DFT results

Crystal	Space group	System	Theory	Remark	⁸⁹Y isotropic hyperfine coupling constant [MHz]	Anisotropic ⁸⁹Y hyperfine parameter b (A∥ = a + 2b) [MHz]
cubic Y2O3	Ia-3	Cl on O's site, charge -1, spin 1, about C1 symmetry, nucleus: Y with 6 O at 2.23 to 2.38 Å, 3.47 Å from the atom with the most spin	r2SCAN on HSE06 geometries	hardly checked against measurements for such a metal; the orbital term is left out, and may be large; the isotropic part lacks core polarization	-7.25	-1.33